Calculated properties

Q: What does PBE give for the (111) surface of Cs2TeCl6 (Fm-3m) (11.6 Å film)?
A: The E_vac − E_CBM is 3.43 eV.

Task: estimate the PBEsol result for Ga_Zn (site 2 of 2) in ZnMgO2 (P3m1) (25% Ga-doped).
Answer: lattice parameter a 3.291 angstrom, c-axis length 10.29 angstrom, ⟨d_NN⟩ (dopant site, 4-fold coordination) 1.987 angstrom and relative variation of the volume per atom 1.705 %